Simulation summary

| crystal | case | functional | remark | non-dissociative adsorption energy (negative if bound) [eV] |
|---|---|---|---|---|
| amorphous SiO2 with 4.1 OH/nm² | pivalic acid adsorbed, supercell area of 1.45 nm² | ωB97M-V//r2SCAN+rVV10 | not checked against measurements; one patch of a glass that a learned potential made; the slab has a lower form | -1.30 |
| clean Ru(0001) surface | RuO4 adsorbed on a full inhibitor layer of trichloro(propyl)silane (bound by Si(nPr)Cl3 → SiC3H7Cl* + 2 Cl*; 1.3 per nm²), supercell area of 1.57 nm² | r2SCAN+rVV10 | not checked against measurements | -4.70 |
| clean W(110) surface | trimethylaluminium adsorbed on a full inhibitor layer of acetic acid (bound by AcOH → C2H3O2* + ½ H2; 7.4 per nm²), less one molecule per cell,, supercell area of 1.48 nm² | optB88-vdW//r2SCAN+rVV10 | not checked against measurements; a better pose may have been missed; the inhibitors move aside, over an unknown barrier | -0.16 |
| amorphous Si3N4 surface with 4.3 NH2 nm⁻² and 4.3 NH nm⁻² | bis(ethylcyclopentadienyl)ruthenium adsorbed on a full inhibitor layer of benzotriazole (bound by benzotriazole + NH2* → C6H4N3* + NH3; 3.4 per nm²), less one molecule per cell,, supercell area of 1.16 nm² | HSE06-D3(BJ)//r2SCAN+rVV10 | not checked against measurements; one patch of a glass that a learned potential made; the slab has a lower form | -1.12 |